When Mo(110)/GeS monolayer is calculated with r2SCAN+rVV10 (remark: the sheet didn't stay whole), the work of adhesion W_adh for rigid separation is 4.971 J/m^2, the equilibrium interlayer distance d_eq is 2.047 Å, the work function Φ of the contact is 4.700 eV and the vacuum level shift on adding the 2D layer is -0.263 eV.

When tetragonal AgAlSe₂(101) deposited on tetragonal AgInS₂(101) is calculated with r2SCAN+rVV10, the work of separation W_sep is 1.16 J/m^2, the smallest atom-to-atom distance between the two slabs is 2.26 Å and the interface dipole is 0.21 eV.

We ran r2SCAN+rVV10 on P-6m2 MoP(10-10) on Pbam Bi2Al4O9(100) (remark: this method failed a lab check: work of separation) and found that its ideal work of separation is 0.22 J/m^2.

We ran r2SCAN+rVV10 on monoclinic Cu₆Sn₅(110) deposited on D0a Cu₃Al(001) and found that its ideal work of separation is 2.52 J/m^2, its shortest nearest-neighbour distance across the interface is 2.36 Å and its Φ(Cu₆Sn₅) − Φ(Cu₃Al) is -0.48 eV.

When the junction between AlAsSb (Sb content 37.5%) and InGaAs (In content 62.5%), strained to InP (001) is calculated with HSE06 + spin-orbit coupling, the conduction-band edge of In₀.₆₂₅Ga₀.₃₇₅As above that of AlAs₀.₆₂₅Sb₀.₃₇₅ is -0.887 eV, the valence-band edge of AlAs₀.₆₂₅Sb₀.₃₇₅ above that of In₀.₆₂₅Ga₀.₃₇₅As is -0.099 eV, the calculated band gap of AlAs₀.₆₂₅Sb₀.₃₇₅ is 1.523 eV and the calculated band gap of In₀.₆₂₅Ga₀.₃₇₅As is 0.536 eV.

We ran r2SCAN with HSE06 band edges on the PtSi/Si(111) metal-semiconductor junction, with segregated O (remark: this method failed its lab check) and found that its barrier height Φ_Bn is 0.58 eV and its barrier height Φ_Bp is 0.54 eV.

We ran r2SCAN+rVV10 with HSE06 band edges on a hexagonal Pd₂Ge(112̄1) contact to rhombohedral RbIO₃(112̄0) (remark: this method failed a lab check: a barrier's change between two metals on one substrate) and found that its barrier height Φ_Bn is 0.72 eV and its barrier height Φ_Bp is 2.87 eV.

We ran r2SCAN+rVV10 on cubic VN(100) deposited on tetragonal SnO₂(110) and found that its shortest nearest-neighbour distance across the interface is 1.97 Å and its interface dipole is -2.06 eV.

When the NbCrN/AlGaAs₂(110) metal-semiconductor junction is calculated with r2SCAN with HSE06 band edges (remark: this method failed its lab check), the barrier height Φ_Bn is 0.85 eV and the barrier height Φ_Bp is 0.89 eV.

When rhombohedral Ga₂O₃(0001) deposited on cubic RuAl(111), which rearranged is calculated with r2SCAN+rVV10 (remark: this method missed its lab check), the out-of-plane static permittivity of the film's bulk crystal is 17.9 and the electronic contribution to the film material's bulk dielectric constant along the normal is 3.95.

We ran r2SCAN+rVV10 with HSE06 band edges on a tetragonal LaCuOS(001)/orthorhombic Au₂O₃(110) heterostructure and found that its valence-band edge of LaCuOS above that of Au₂O₃ is 0.50 eV and its conduction-band edge of LaCuOS above that of Au₂O₃ is 0.86 eV.

We ran r2SCAN+rVV10 on zinc-blende BN(110) deposited on CaF2-type NiSi₂(110) (remark: this method missed its lab check) and found that its out-of-plane electronic dielectric constant of the film is 4.47.

When the junction between BaHf₀.₅Sn₀.₅O₃ and Ca₀.₅Pb₀.₅HfO₃, strained to BaHf₀.₅Sn₀.₅O₃ (001) is calculated with a dielectric-dependent hybrid + spin-orbit coupling (remark: this method failed a lab check: barrier for electrons), the conduction-band edge of Ca₀.₅Pb₀.₅HfO₃ above that of BaHf₀.₅Sn₀.₅O₃ is -0.716 eV.

When PtSSe on MoS2 is calculated with r2SCAN+rVV10, the binding energy E_b is 16.05 meV/Å^2, the van der Waals gap is 3.512 Å and the interface dipole is -0.034 eV.

We ran r2SCAN+rVV10 on tetragonal FePt(100) deposited on hexagonal InN(101̄0) and found that its shortest nearest-neighbour distance across the interface is 2.09 Å and its interface dipole is 0.09 eV.

When the ZrRh₃/GaAs(100) metal-semiconductor junction is calculated with r²SCAN, the interfacial energy per unit area (γ_int) is 0.21 J/m^2.